First-principles data

r2SCAN+rVV10 predicts that the reaction RuCp2 → C10H9Ru* + H* (by C-H scission, on the surface's metal atoms; RuCp2 = bis(cyclopentadienyl)ruthenium) at a full inhibitor layer of bis(dimethylamino)dimethylsilane (bound by SiMe2(NMe2)2 → SiC4H12N* + C2H6N*; 1.1 per nm²) on bare TiN(100) surface (surface cell area 1.78 nm²) has a Bader charge on the reacting Ti atom in the transition state of 1.83 e, a Bader charge on the reacting C atom in the transition state of -0.29 e and a Bader charge on the reacting H atom in the transition state of -0.21 e. r2SCAN+rVV10 gives the reaction Hf(NMe2)4 → C8H23HfN4* + H* (by C-H scission; Hf(NMe2)4 = tetrakis(dimethylamido)hafnium) at a full inhibitor layer of butanal (bound by butanal → C4H7O* + H*; 3.8 per nm²), less one molecule per cell, on bare TiSi2(001) in the C54 phase (surface cell area 1.57 nm²) (remark: the inhibitors move aside, over an unknown barrier; the slab has a lower form) a Bader charge on the reacting Ti atom in the transition state of 1.24 e, a Bader charge on the reacting Si atom in the transition state of -0.56 e, a Bader charge on the reacting C atom in the transition state of 0.59 e and a Bader charge on the reacting H atom in the transition state of -0.37 e. r2SCAN+rVV10 gives the reaction C2H5O* + H2 → EtOH + H* at a full inhibitor layer of ethanol (bound by EtOH + OH* → C2H5O* + H2O; 4.1 per nm²) on amorphous TiO2 surface bearing 4.1 OH groups per nm² (surface cell area 1.46 nm²) (remark: one patch of a glass that a learned potential made) a Bader charge on the reacting Ti atom in the transition state of 2.29 e and a Bader charge on the reacting O atom in the transition state of -1.16 e.